Calculated properties

| crystal | system | theory | remark | ¹¹⁵In quadrupole coupling C_Q (eQV_zz/h) [MHz] |
|---|---|---|---|---|
| reduced-density amorphous InGaZnO4 (ρ = 4.75 g cm⁻³) | In atom (bonded to 5 O; 3.38 Å from the defect) at an O vacancy holding one H (charge +1; as H on metal; the missing O was bonded to 2 In and 1 Ga; nearest metals Ga at 1.8 Å, In at 2.3 Å, In at 2.4 Å, Ga at 3.3 Å and Zn at 3.4 Å) | LAK on r²SCAN geometries | such values missed their lab check, which had only other elements; a learned potential made the glass | 159 |